Simulation summary

* Nb7B6S (C2), middle pair: DFT (PBEsol) density of states within about 0.4 eV of the Fermi energy 0.378 states/eV per atom
* V15Co (Cmmm): DFT (PBEsol) density of states within about 0.4 eV of the Fermi energy 1.413 states/eV per atom
* Ta3B4 (Immm), O substituting for B (9-fold site), 1 in 20: HSE06 hybrid DFT density of states within about 0.4 eV of the Fermi energy 0.219 states/eV per atom
* alpha-Bi, substitutional cobalt dopant, 1 in every 32 substituted: HSEsol (remark: doubtful) density of states within about 0.4 eV of the Fermi energy 0.206 states/eV per atom
* Ba2SrCa (F-43m): r2SCAN meta-GGA density of states within about 0.4 eV of the Fermi energy 1.389 states/eV per atom
* Nb2WMoSe8 (P-6m2), neutral W-on-Se antisite (site 3 of 4), 36-atom cell: rev-vdW-DF2 density of states within about 0.4 eV of the Fermi energy 0.342 states/eV per atom
* Mg3La4Ag (P4/mmm), mercury on the silver site, 1 in every 4 substituted: HSE06 hybrid DFT density of states within about 0.4 eV of the Fermi energy 0.849 states/eV per atom
* La2AgCu3As4 (C222): r²SCAN+SOC density of states within about 0.4 eV of the Fermi energy 0.188 states/eV per atom
* PtPdF5 (C2/c): AM05 density of states within about 0.4 eV of the Fermi energy 0.497 states/eV per atom
* Zn4Al3 (P63/m), neutral aluminum on the zinc site (next to 3 Al and 9 Zn), calculated in a cell of 28 atoms: HSE06 hybrid DFT density of states within about 0.4 eV of the Fermi energy 0.320 states/eV per atom
* Ti3Ge (Cmcm): LDA (VWN) density of states within about 0.4 eV of the Fermi energy 1.146 states/eV per atom
* Ca2CuO3 (Immm), H substituting for O (next to 1 Cu), 6.67% H: DFT (PBEsol) density of states within about 0.4 eV of the Fermi energy 0.174 states/eV per atom
* HfIrCu4 (F-43m), scandium on the hafnium site, 1 in every 4 substituted: r²SCAN+SOC density of states within about 0.4 eV of the Fermi energy 0.622 states/eV per atom
* LaPdNi4 (Cmmm): OFR2 density of states within about 0.4 eV of the Fermi energy 1.119 states/eV per atom, electron spin polarization in an energy window around EF -34.71 %, largest single-site spin moment (m_max) 0.386 μ_B
* Pd3AuSn2Sb6 (R-3), copper on the palladium site, 1 in every 6 substituted: HSE06 hybrid DFT density of states within about 0.4 eV of the Fermi energy 0.377 states/eV per atom
* HfTaV2Ge2 (P4mm), neutral Hf-on-V antisite, 24-atom cell: r²SCAN+SOC density of states within about 0.4 eV of the Fermi energy 0.422 states/eV per atom
* La4PdNi (P4/mcc), neutral interstitial lanthanum, calculated in a cell of 24 atoms: DFT (PBEsol) density of states within about 0.4 eV of the Fermi energy 1.136 states/eV per atom
* TiNb6Ga (Amm2), W substituting for Ti, 1 in 4: mBEEF density of states within about 0.4 eV of the Fermi energy 0.990 states/eV per atom
* Sc4ZrZn (P4/mmm): DFT-LDA density of states within about 0.4 eV of the Fermi energy 1.377 states/eV per atom
* Sc2PdAg (Fm-3m), neutral silver vacancy defect, calculated in a cell of 32 atoms: DFT (PBEsol) density of states within about 0.4 eV of the Fermi energy 0.873 states/eV per atom
* Y3Zn2Al7 (R-3m), neutral zinc on the aluminum site (6-fold site), calculated in a cell of 48 atoms: HSE12s density of states within about 0.4 eV of the Fermi energy 0.276 states/eV per atom
* Pt2PdNi4 (R3m), aluminum on the nickel site (next to 9 Ni and 3 Pd), Al doping level: 25%: r²SCAN+rVV10 density of states within about 0.4 eV of the Fermi energy 0.742 states/eV per atom, electron spin polarization in an energy window around EF -38.09 %, total spin magnetic moment of the cell 2.77 μ_B, largest single-site spin moment (m_max) 1.027 μ_B
* Ge2SbSe3 (P-1): HSEsol density of states within about 0.4 eV of the Fermi energy 0.186 states/eV per atom
* ZrMnP (Pnma), Hf substituting for Zr, 25% Hf: DFT-LDA density of states within about 0.4 eV of the Fermi energy 0.680 states/eV per atom, electron spin polarization in an energy window around EF -20.36 %, total spin magnetic moment of the cell 6.884 μ_B, largest single-site spin moment (m_max) 1.687 μ_B